Simulation summary

Calculations on an O vacancy with added 2 F near the interface of amorphous HfO2 on amorphous InGa3Zn2O8 (2.0 Å into the amorphous HfO2 from interface 1) with TASK (remark: one site in one model; a metastable level in HSE06; the glass itself may hold the carrier; includes a wider rearrangement of the stack; the same calculation in HSE06 missed its lab check) yield an Et − Ev (+2/+1), a-InGa3Zn2O8 of 0.79 eV.

With HSE06, we obtain for interstitial O near the interface of amorphous Al2O3 on amorphous InGa3Zn2O8 (6.4 Å into the amorphous InGa3Zn2O8 from interface 2, bonded to 1 O at charge +2, bonded to 1 Ga + 2 In + 1 Zn at charge -2) (remark: one site in one model; a metastable level; the glass itself may hold the carrier; the defect moves or rebonds away from this site; this method missed its lab check) an Et − Ev (0/-1), a-InGa3Zn2O8 of 2.23 eV, a trap level (0/-1) below EC of a-InGa3Zn2O8 of 0.63 eV, an Et − Ev (0/-1), a-Al2O3 of 1.81 eV and a trap level (0/-1) below EC of a-Al2O3 of 3.62 eV.